CdHgSnGeAs4 in I-4; LAK (remark: doubtful: it includes the strain energy of another functional's geometry); ΔH_f: 0.00 eV/atom
HfZrTiTe5S in P1; rVV10; ΔH_f: -0.88 eV/atom
francium copper sulfide FrCu3S2 in P-3m1; r2SCAN meta-GGA; ΔH_f: -0.61 eV/atom
intermetallic Hf5Zn in P-62m; PET-MAD-S 1.6 (machine-learned potential); ΔH_f: 0.02 eV/atom
Ge2MgSe2Te in Immm; SevenNet-0 (machine-learned potential); ΔH_f: -0.44 eV/atom
intermetallic Sc2Au3Zn in P-3m1; PET-OMat-S (machine-learned potential); ΔH_f: -0.70 eV/atom
BaMgSbH in P3m1; r2SCAN meta-GGA; ΔH_f: -0.91 eV/atom
Pb4S2SeTe in I-42m; DFT (PBEsol); ΔH_f: -0.24 eV/atom
cadmium tin sulfide CdSnS2 in P4/mmm; vdW-DF-cx; ΔH_f: -0.58 eV/atom
intermetallic SrCa2Bi2 in P-3m1; PET-OMat-S+D3(BJ) (machine-learned potential); ΔH_f: -0.86 eV/atom
V3Ni2 in I4/mmm; DFT-LDA (remark: doubtful: it includes the strain energy of another functional's geometry); ΔH_f: -0.17 eV/atom
rubidium gold iodide Rb2AuI in Fm-3m; WC (remark: doubtful: it includes the strain energy of another functional's geometry); ΔH_f: -0.83 eV/atom